crystal & system & theory & remark & most stable defect charge state at the valence-band edge of 4H-SiC [e] & defect charge state with the Fermi level at the conduction band edge of 4H-SiC [e] \\
\hline
Al_Si near the nitrided SiO$_{2}$/4H-SiC(11$\bar{2}$0) interface & interface 1, depth 2.1 Å on the 4H-SiC side & hybrid DFT (HSE06) & one site in one model; shallow levels aren't counted & 0.00 & -1 \\